Computed values

Compound  Symmetry  System  Functional  Remark  Calculated energy band gap [eV]  expt.
CeYCu4In2  P4/mmm  -  DFT (PBEsol)  -  0.00  -
MoRuSi  Pnma  -  HSEsol+SOC  -  0.00  -
KPH  P1  +3% [100] uniaxial strain, lateral dimensions fixed  DFT (PBEsol)  -  1.88  -
In$_2$Cu$_2$PtCoZr$_2$  P$\bar{4}$m2  with the lattice vectors of Zr$_2$CoPtCu$_2$Al$_2$  HISS  -  0.00  -
CaSbSe$_3$  R$\bar{3}$  with the lattice vectors of CaSbS$_3$  PBE0-1/3  -  3.08  -
hexalithium uranate  R$\bar{3}$m  ε$_{biax}$ = +3% in the (0001) plane, all other strains zero  hybrid DFT (HSE06)  -  4.04  -
C6H4BrNO  P21/c  at 6 GPa  HSE06+D3  -  3.79  -
Mg6Zr3Sc5  Amm2  Amm2 order with 50% unlike pairs  DFT (r2SCAN)  -  0.00  -
B$_2$NP  Pmn2$_1$  -  SOGGA11  doubtful: the gap is so narrow that the bands may be crossed or inverted  0.10  -
ZnBa$_2$F$_6$  I4/mmm  -2% isotropic strain within the (110) plane  DFT (r2SCAN)  -  5.68  -
SnAlRu$_3$Y  P6$_3$/mmc  ε$_{biax}$ = +3.6% in the (0001) plane, all other strains zero  hybrid DFT (HSE06)  -  0.00  -
Li$_3$Nb$_4$  P6/mmm  -  hybrid DFT (HSE06)  -  0.00  -
keatite (SiO2)  P43212  -  hybrid DFT (HSE06)  -  7.50  SiO2 (hexagonal, P3121): band gap 8.9 eV (direct)
copper zinc tin sulphide  I$\bar{4}$2m  +2.25% uniaxial strain parallel to [110]  HSE03  -  1.02  -
MoNb$_2$TaS$_8$  Pmm2  at 0.5 GPa  MS1  -  0.00  -
MnKSb  P4/nmm  -  SCAN  -  1.07  -